Computed values

## C$_{6}$H$_{6}$KNaO$_{7}$ (P$\bar{1}$), holes
HSE06 + SOC results
thermoelectric power at 300 K and a carrier density of 1e+18 cm⁻³: 744 uV/K
thermoelectric power at 300 K and a carrier density of 1e+19 cm⁻³: 545 uV/K
thermoelectric power at 300 K and a carrier density of 1e+20 cm⁻³: 346 uV/K
thermoelectric power at 300 K and a carrier density of 1e+21 cm⁻³: 134 uV/K

## C14H12CdN8S2 (P-1), holes
r2SCAN + SOC results
remark: The holes are so heavy that they may hop rather than move in bands, which the calculation assumes
thermoelectric power at 300 K and a carrier density of 1e+18 cm⁻³: 721 uV/K
thermoelectric power at 300 K and a carrier density of 1e+19 cm⁻³: 522 uV/K
thermoelectric power at 300 K and a carrier density of 1e+20 cm⁻³: 323 uV/K
thermoelectric power at 300 K and a carrier density of 1e+21 cm⁻³: 108 uV/K

## SnHgS (P2$_{1}$/m), conduction-band electrons
HSE06 + SOC results
thermoelectric power at 300 K and a carrier density of 1e+18 cm⁻³: 47 uV/K
thermoelectric power at 300 K and a carrier density of 1e+19 cm⁻³: 45 uV/K
thermoelectric power at 300 K and a carrier density of 1e+20 cm⁻³: -6 uV/K
thermoelectric power at 300 K and a carrier density of 1e+21 cm⁻³: -35 uV/K

## indium phosphide (InP), conduction-band electrons
HSE06 + SOC results
thermoelectric power at 300 K and a carrier density of 1e+18 cm⁻³: -192 uV/K
thermoelectric power at 300 K and a carrier density of 1e+19 cm⁻³: -61 uV/K

## Cd2Zn2TeSe3 (C2), electrons
r2SCAN + SOC results
thermoelectric power at 300 K and a carrier density of 1e+18 cm⁻³: -214 uV/K
thermoelectric power at 300 K and a carrier density of 1e+19 cm⁻³: -72 uV/K

## GaYBa$_{2}$S$_{5}$ (P$\bar{1}$), holes
HSE06 + SOC results
thermoelectric power at 300 K and a carrier density of 1e+18 cm⁻³: 504 uV/K
thermoelectric power at 300 K and a carrier density of 1e+19 cm⁻³: 309 uV/K
thermoelectric power at 300 K and a carrier density of 1e+20 cm⁻³: 136 uV/K
thermoelectric power at 300 K and a carrier density of 1e+21 cm⁻³: 44 uV/K

## Sn$_{2}$ZnCdAs$_{4}$ (I$\bar{4}$), holes
HSE06 + SOC results
thermoelectric power at 300 K and a carrier density of 1e+18 cm⁻³: 436 uV/K
thermoelectric power at 300 K and a carrier density of 1e+19 cm⁻³: 245 uV/K
thermoelectric power at 300 K and a carrier density of 1e+20 cm⁻³: 96 uV/K
thermoelectric power at 300 K and a carrier density of 1e+21 cm⁻³: 39 uV/K

## rubidium monofluorophosphate (Rb$_{2}$PO$_{3}$F) (Pnma), conduction-band electrons
HSE06 + SOC results
thermoelectric power at 300 K and a carrier density of 1e+18 cm⁻³: -399 uV/K
thermoelectric power at 300 K and a carrier density of 1e+19 cm⁻³: -209 uV/K
thermoelectric power at 300 K and a carrier density of 1e+20 cm⁻³: -65 uV/K